First-principles data

Q: What does rev-vdW-DF2 give for Zn in place of one Si atom in the top plane of the Si-terminated C49-TiSi2(021) surface (axes a < c < b) (remark: this method missed its lab check on pure metals; the real surface would probably be partly covered by its own adatoms; metastable, as the impurity lies lower away from the site)?
A: The E_f(Zn_Si) with respect to solid Zn and Si is 0.34 eV and the solute segregation energy (zero at the corresponding site 5.4 Å deep, negative where this site is more stable) is -0.25 eV.